Calculated properties

DFT (r2SCAN) gives CaPt2Zn4 (space group #136) a maximum ρλ over the transport axes of 16.4 ×10⁻¹⁶ Ω m².
DFT (r2SCAN) gives Ag4AuBi (space group Pmma) an unscreened Drude plasma frequency ħω_p of 5.19 eV, a minimum unscreened plasma energy over polarizations of 4.61 eV, a negative of the ratio of the real to the imaginary part of the permittivity at 633 nm of 0.74, a solar absorptivity of the opaque material of 27 %, a visible transmittance T_vis at a film thickness of 10 nm of 22 % and a hyperbolic window width of 0.00 eV.